First-principles data

[r²SCAN] Ba5Ge3F (I4/mcm): 11 component of the elastic stiffness tensor in Voigt notation = 54.7 GPa, 12 component of the elastic stiffness tensor in Voigt notation = 18.2 GPa, 13 component of the elastic stiffness tensor in Voigt notation = 19.8 GPa, 33 component of the elastic stiffness tensor in Voigt notation = 45.2 GPa, 44 component of the elastic stiffness tensor in Voigt notation = 21.4 GPa, 66 component of the elastic stiffness tensor in Voigt notation = 13.3 GPa
[r²SCAN] GaSr₂Ge₃ (Cm): 44 component of the elastic stiffness tensor in Voigt notation = 57.0 GPa, 55 component of the elastic stiffness tensor in Voigt notation = 41.2 GPa, 66 component of the elastic stiffness tensor in Voigt notation = 24.7 GPa, 15 component of the elastic stiffness tensor in Voigt notation = -19.8 GPa, 25 component of the elastic stiffness tensor in Voigt notation = 4.4 GPa, 35 component of the elastic stiffness tensor in Voigt notation = -7.3 GPa
[r²SCAN] Al₃Ir (P6₃/mmc): 11 component of the elastic stiffness tensor in Voigt notation = 271 GPa, 12 component of the elastic stiffness tensor in Voigt notation = 194 GPa, 13 component of the elastic stiffness tensor in Voigt notation = 48.8 GPa, 33 component of the elastic stiffness tensor in Voigt notation = 366 GPa, 44 component of the elastic stiffness tensor in Voigt notation = 58.8 GPa
[r²SCAN] Sn₃In₃La₂ (Pmmm): 44 component of the elastic stiffness tensor in Voigt notation = 32.8 GPa, 55 component of the elastic stiffness tensor in Voigt notation = 32.6 GPa, 66 component of the elastic stiffness tensor in Voigt notation = 29.9 GPa
[r²SCAN] Ca2RhPtP2 (Pmc21): 44 component of the elastic stiffness tensor in Voigt notation = 42.2 GPa, 55 component of the elastic stiffness tensor in Voigt notation = 39.4 GPa, 66 component of the elastic stiffness tensor in Voigt notation = 28.6 GPa
[r²SCAN] TiCoNiRh (Pmmm): 11 component of the elastic stiffness tensor in Voigt notation = 264 GPa, 12 component of the elastic stiffness tensor in Voigt notation = 166 GPa, 13 component of the elastic stiffness tensor in Voigt notation = 155 GPa, 22 component of the elastic stiffness tensor in Voigt notation = 320 GPa, 23 component of the elastic stiffness tensor in Voigt notation = 167 GPa, 33 component of the elastic stiffness tensor in Voigt notation = 290 GPa
[r²SCAN] Zn₂Ir₄TiMg (P4/mmm): 11 component of the elastic stiffness tensor in Voigt notation = 370 GPa, 12 component of the elastic stiffness tensor in Voigt notation = 119 GPa, 13 component of the elastic stiffness tensor in Voigt notation = 169 GPa, 33 component of the elastic stiffness tensor in Voigt notation = 302 GPa, 44 component of the elastic stiffness tensor in Voigt notation = 124 GPa, 66 component of the elastic stiffness tensor in Voigt notation = 72.7 GPa
[r²SCAN] ZnNiTi (Cmcm): 44 component of the elastic stiffness tensor in Voigt notation = 21.0 GPa, 55 component of the elastic stiffness tensor in Voigt notation = 96.0 GPa, 66 component of the elastic stiffness tensor in Voigt notation = 96.7 GPa
[r²SCAN] NbRhPdCu (I-4m2): 11 component of the elastic stiffness tensor in Voigt notation = 276 GPa, 12 component of the elastic stiffness tensor in Voigt notation = 187 GPa, 13 component of the elastic stiffness tensor in Voigt notation = 191 GPa, 33 component of the elastic stiffness tensor in Voigt notation = 312 GPa, 44 component of the elastic stiffness tensor in Voigt notation = 105 GPa, 66 component of the elastic stiffness tensor in Voigt notation = 140 GPa
[r²SCAN] Sc4TiPd5 (P4/mmm): 11 component of the elastic stiffness tensor in Voigt notation = 157 GPa, 12 component of the elastic stiffness tensor in Voigt notation = 112 GPa, 13 component of the elastic stiffness tensor in Voigt notation = 110 GPa, 33 component of the elastic stiffness tensor in Voigt notation = 159 GPa, 44 component of the elastic stiffness tensor in Voigt notation = 44.0 GPa, 66 component of the elastic stiffness tensor in Voigt notation = 45.1 GPa
[r²SCAN+rVV10] Rb2Pt3USe6 (Fmmm): 44 component of the elastic stiffness tensor in Voigt notation = 14.1 GPa, 55 component of the elastic stiffness tensor in Voigt notation = 6.8 GPa, 66 component of the elastic stiffness tensor in Voigt notation = 9.1 GPa
[r²SCAN+U] ZnMnF4 (P21/c): 11 component of the elastic stiffness tensor in Voigt notation = 134 GPa, 12 component of the elastic stiffness tensor in Voigt notation = 92.2 GPa, 13 component of the elastic stiffness tensor in Voigt notation = 83.1 GPa, 22 component of the elastic stiffness tensor in Voigt notation = 124 GPa, 23 component of the elastic stiffness tensor in Voigt notation = 90.0 GPa, 33 component of the elastic stiffness tensor in Voigt notation = 162 GPa
[r²SCAN+rVV10] C₁₀H₁₈N₂O₆Zn₂ (P2₁/c): 44 component of the elastic stiffness tensor in Voigt notation = 11.3 GPa, 55 component of the elastic stiffness tensor in Voigt notation = 10.8 GPa, 66 component of the elastic stiffness tensor in Voigt notation = 12.5 GPa, 15 component of the elastic stiffness tensor in Voigt notation = 9.5 GPa, 25 component of the elastic stiffness tensor in Voigt notation = 1.9 GPa, 35 component of the elastic stiffness tensor in Voigt notation = -1.3 GPa
[r²SCAN] Ti₆C₃N₂ (C2/m): 11 component of the elastic stiffness tensor in Voigt notation = 449 GPa, 12 component of the elastic stiffness tensor in Voigt notation = 115 GPa, 13 component of the elastic stiffness tensor in Voigt notation = 114 GPa, 22 component of the elastic stiffness tensor in Voigt notation = 456 GPa, 23 component of the elastic stiffness tensor in Voigt notation = 115 GPa, 33 component of the elastic stiffness tensor in Voigt notation = 457 GPa
[r²SCAN] VPd5Au2 (I4/mmm): 11 component of the elastic stiffness tensor in Voigt notation = 230 GPa, 12 component of the elastic stiffness tensor in Voigt notation = 146 GPa, 13 component of the elastic stiffness tensor in Voigt notation = 154 GPa, 33 component of the elastic stiffness tensor in Voigt notation = 217 GPa, 44 component of the elastic stiffness tensor in Voigt notation = 76.1 GPa, 66 component of the elastic stiffness tensor in Voigt notation = 77.9 GPa
[r²SCAN+rVV10] Bi₃Pr₅ (P6₃/mcm): 11 component of the elastic stiffness tensor in Voigt notation = 108 GPa, 12 component of the elastic stiffness tensor in Voigt notation = 49.2 GPa, 13 component of the elastic stiffness tensor in Voigt notation = 30.8 GPa, 33 component of the elastic stiffness tensor in Voigt notation = 101 GPa, 44 component of the elastic stiffness tensor in Voigt notation = 30.3 GPa
[r²SCAN] MnEuOSe (Cmc2₁): 44 component of the elastic stiffness tensor in Voigt notation = 19.9 GPa, 55 component of the elastic stiffness tensor in Voigt notation = 21.5 GPa, 66 component of the elastic stiffness tensor in Voigt notation = 41.1 GPa
[r²SCAN+U] CrNiBiO₅ (P-1): 11 component of the elastic stiffness tensor in Voigt notation = 133 GPa, 12 component of the elastic stiffness tensor in Voigt notation = 45.1 GPa, 13 component of the elastic stiffness tensor in Voigt notation = 42.9 GPa, 22 component of the elastic stiffness tensor in Voigt notation = 136 GPa, 23 component of the elastic stiffness tensor in Voigt notation = 45.0 GPa, 33 component of the elastic stiffness tensor in Voigt notation = 115 GPa
[r²SCAN+rVV10] sulphotsumoite (Bi₃Te₂S): 11 component of the elastic stiffness tensor in Voigt notation = 77.9 GPa, 12 component of the elastic stiffness tensor in Voigt notation = 22.0 GPa, 13 component of the elastic stiffness tensor in Voigt notation = 21.9 GPa, 33 component of the elastic stiffness tensor in Voigt notation = 32.2 GPa, 44 component of the elastic stiffness tensor in Voigt notation = 18.9 GPa, 14 component of the elastic stiffness tensor in Voigt notation = 10.5 GPa
[r²SCAN] Ca8InGa2 (C2/m): 46 component of the elastic stiffness tensor in Voigt notation = -2.1 GPa
[r²SCAN] Ir₃NiCa₂ (R-3m): 11 component of the elastic stiffness tensor in Voigt notation = 278 GPa, 12 component of the elastic stiffness tensor in Voigt notation = 154 GPa, 13 component of the elastic stiffness tensor in Voigt notation = 88.7 GPa, 33 component of the elastic stiffness tensor in Voigt notation = 244 GPa, 44 component of the elastic stiffness tensor in Voigt notation = 62.8 GPa, 14 component of the elastic stiffness tensor in Voigt notation = 8.3 GPa
[r²SCAN+rVV10] ordered Sr₃Sb₀.₅P₁.₅ (P2₁/m): 11 component of the elastic stiffness tensor in Voigt notation = 62.8 GPa, 12 component of the elastic stiffness tensor in Voigt notation = 20.6 GPa, 13 component of the elastic stiffness tensor in Voigt notation = 23.2 GPa, 22 component of the elastic stiffness tensor in Voigt notation = 68.1 GPa, 23 component of the elastic stiffness tensor in Voigt notation = 26.1 GPa, 33 component of the elastic stiffness tensor in Voigt notation = 68.8 GPa
[r²SCAN] Au₃Y₄Si (Pmm2): 44 component of the elastic stiffness tensor in Voigt notation = 46.8 GPa, 55 component of the elastic stiffness tensor in Voigt notation = 13.8 GPa, 66 component of the elastic stiffness tensor in Voigt notation = 52.6 GPa
[r²SCAN] Mg3Ag8 (C2/m): 11 component of the elastic stiffness tensor in Voigt notation = 129 GPa, 12 component of the elastic stiffness tensor in Voigt notation = 77.3 GPa, 13 component of the elastic stiffness tensor in Voigt notation = 56.6 GPa, 22 component of the elastic stiffness tensor in Voigt notation = 104 GPa, 23 component of the elastic stiffness tensor in Voigt notation = 78.1 GPa, 33 component of the elastic stiffness tensor in Voigt notation = 125 GPa
[r²SCAN] Y₃Ca₃Si₄ (Amm2): 11 component of the elastic stiffness tensor in Voigt notation = 97.6 GPa, 12 component of the elastic stiffness tensor in Voigt notation = 41.8 GPa, 13 component of the elastic stiffness tensor in Voigt notation = 33.1 GPa, 22 component of the elastic stiffness tensor in Voigt notation = 138 GPa, 23 component of the elastic stiffness tensor in Voigt notation = 22.8 GPa, 33 component of the elastic stiffness tensor in Voigt notation = 133 GPa
[r²SCAN] Pt₅ZrSi (P4/mmm): 11 component of the elastic stiffness tensor in Voigt notation = 328 GPa, 12 component of the elastic stiffness tensor in Voigt notation = 213 GPa, 13 component of the elastic stiffness tensor in Voigt notation = 167 GPa, 33 component of the elastic stiffness tensor in Voigt notation = 376 GPa, 44 component of the elastic stiffness tensor in Voigt notation = 82.3 GPa, 66 component of the elastic stiffness tensor in Voigt notation = 131 GPa
[r²SCAN] RhFe₄ (I4/m): 11 component of the elastic stiffness tensor in Voigt notation = 274 GPa, 12 component of the elastic stiffness tensor in Voigt notation = 141 GPa, 13 component of the elastic stiffness tensor in Voigt notation = 158 GPa, 33 component of the elastic stiffness tensor in Voigt notation = 269 GPa, 44 component of the elastic stiffness tensor in Voigt notation = 109 GPa, 66 component of the elastic stiffness tensor in Voigt notation = 70.0 GPa
[r²SCAN+rVV10] Bi₃Y₄Te (I4/mmm): 11 component of the elastic stiffness tensor in Voigt notation = 155 GPa, 12 component of the elastic stiffness tensor in Voigt notation = 16.7 GPa, 13 component of the elastic stiffness tensor in Voigt notation = 16.8 GPa, 33 component of the elastic stiffness tensor in Voigt notation = 155 GPa, 44 component of the elastic stiffness tensor in Voigt notation = 25.5 GPa, 66 component of the elastic stiffness tensor in Voigt notation = 25.5 GPa
[r²SCAN] PdGeSb (P2₁/c): 46 component of the elastic stiffness tensor in Voigt notation = 1.4 GPa
[r²SCAN+U] Co₃(BO₃)₂ (cobalt orthoborate) (Pnnm): 44 component of the elastic stiffness tensor in Voigt notation = 43.0 GPa, 55 component of the elastic stiffness tensor in Voigt notation = 66.4 GPa, 66 component of the elastic stiffness tensor in Voigt notation = 55.0 GPa
[r²SCAN] W₁₁V₅ (P4/mmm): 11 component of the elastic stiffness tensor in Voigt notation = 477 GPa, 12 component of the elastic stiffness tensor in Voigt notation = 186 GPa, 13 component of the elastic stiffness tensor in Voigt notation = 188 GPa, 33 component of the elastic stiffness tensor in Voigt notation = 479 GPa, 44 component of the elastic stiffness tensor in Voigt notation = 98.8 GPa, 66 component of the elastic stiffness tensor in Voigt notation = 99.3 GPa
[r²SCAN] YbMg2Cu9 (P63/mmc): 11 component of the elastic stiffness tensor in Voigt notation = 175 GPa, 12 component of the elastic stiffness tensor in Voigt notation = 76.7 GPa, 13 component of the elastic stiffness tensor in Voigt notation = 70.1 GPa, 33 component of the elastic stiffness tensor in Voigt notation = 193 GPa, 44 component of the elastic stiffness tensor in Voigt notation = 43.8 GPa